compound  case  functional  remark  transition-state level on the energy profile, with the gas-phase reactant as zero [eV]
the reaction Ru(C2H5)Cp(CO)2* → Ru(C2H4)Cp(CO)2* + H* on Ru(10-15) precovered with 8.9 O per nm²  1.69 nm² cell  RPBE//rev-vdW-DF2  the layer has a lower arrangement that the search missed; the layer rearranges into a higher form than its reference, and a lower one may exist; the search may have missed a lower arrangement of the layer; further bonds break past the saddle  1.89